When the Pt interstitial in ZB gallium arsenide (neutral) is calculated with HSE06 (remark: rough, as an atom is too loosely held to be harmonic), the minimum principal value of the onsite force-constant tensor Φii of the platinum atom is 1.9 eV/Å², the on-site force constant of Pt along the intermediate principal axis is 7.5 eV/Å² and the on-site force constant of Pt along the stiffest direction is 7.5 eV/Å².